## monoclinic intermetallic PtAuIn3 [P2/m, no. 10]
mBEEF results
remark: doubtful: it includes the strain energy of another functional's geometry
formation energy per atom: -0.40 eV per atom

## tetragonal intermetallic Pd4Cd3Al [I4/mmm, no. 139]
optPBE-vdW results
formation energy per atom: -0.48 eV per atom

## Na2VS2F [C2/m], at 8 GPa
r2SCAN meta-GGA results
electronic DOS in a window of about ±0.4 eV centered on the Fermi energy: 0.290 states/eV per atom
maximum local spin moment: 1.542 μ_B

## trigonal BGaN2 [P3m1, no. 156], (0001) biaxial strain, ε = +1%
DFT (PBEsol) results
lattice parameter a: 2.902 angstrom
unit-cell edge length c: 4.769 angstrom
theoretical density: 5.182 g/cm³
nearest-neighbor distance averaged over all atoms: 1.657 angstrom
min. N–1NN distance: 1.505 angstrom
largest N–ligand distance in the first coordination shell: 1.926 angstrom

## Hf3C2N [P-3m1]
optPBE-vdW results
formation energy per atom: -1.40 eV per atom

## tetragonal intermetallic MgHf2Ni9 [P4/mmm, no. 123], (001) biaxial strain, ε = +1.6%
BEEF-vdW results
electronic DOS in a window of about ±0.4 eV centered on the Fermi energy: 0.825 states/eV per atom
electron spin polarization in an energy window around EF: -19.44 %
maximum local spin moment: 0.346 μ_B

## monoclinic intermetallic Zn2Co [C2/m, no. 12]
r2SCAN meta-GGA results
average distance from the Zn site to its 12 nearest neighbors: 2.645 angstrom

## hexagonal C2PSeZr4 [P-6m2, no. 187], in the unit cell of Ti4C2PSe
r2SCAN meta-GGA results
electronic DOS in a window of about ±0.2 eV centered on the Fermi energy: 0.321 states/eV per atom
modulus of rigidity (Hill average): 181.4 GPa
Young's modulus E in the Hill approximation: 470.0 GPa
C11: 531.3 GPa
C12: 263.8 GPa
C13: 315.2 GPa

## hexagonal cesium iridium sulfide CsIrS2 [P63/mmc, no. 194]
DFT (PBEsol) results
formation energy per atom: -0.75 eV per atom

## triclinic zinc lead mercury sulfide Zn3PbHg2S6 [P1, no. 1]
MACE-MPA-0 (machine-learned potential) results
modulus of rigidity (Hill average): 12.65 GPa
Young's modulus E in the Hill approximation: 34.96 GPa
νH: 0.382
longitudinal acoustic velocity (polycrystalline average): 3.421 km/s
aggregate shear-wave velocity VS: 1.495 km/s
Debye temperature from elastic wave velocities: 173.3 K

## hexagonal molybdenum vanadium sulfide Mo3VS8 [P63/mmc, no. 194]
rVV10 results
bulk modulus B0: 57 GPa

## orthorhombic tantalum molybdenum boride TaMoB [Cmcm, no. 63]
r2SCAN meta-GGA results
electronic DOS in a window of about ±0.2 eV centered on the Fermi energy: 0.331 states/eV per atom

## trigonal BaGeIrO6 [P312, no. 149], (0001) biaxial strain, ε = +1%
r2SCAN meta-GGA results
electron spin polarization in an energy window around EF: 78.12 %
maximum local spin moment: 1.529 μ_B
energy difference ΔE with respect to the unstrained lattice: 2.174 meV per atom
mean biaxial stress (tension positive): 2.561 GPa

## tetragonal intermetallic BaMnAlIn2 [P4/mmm, no. 123]
PET-OMat-S (machine-learned potential) results
modulus of rigidity (Hill average): 35.51 GPa
Young's modulus E in the Hill approximation: 85.56 GPa
C11: 146.1 GPa
C12: -3.46 GPa
C13: 2.66 GPa
C33: 138.6 GPa

## K2Li2HfS4 [C2/m]
DFT (PBEsol) results
lowest optical phonon frequency at Γ (imaginary shown as negative): 70.45 1/cm
orientationally averaged electronic relative permittivity εr,∞: 5.249
n_avg (long-wavelength limit, mean over directions): 2.291

## monoclinic intermetallic CoPt2Ni8 [C2/m, no. 12]
DFT (PBEsol) results
min. Co–1NN distance: 2.438 angstrom
largest Co–ligand distance in the first coordination shell: 2.502 angstrom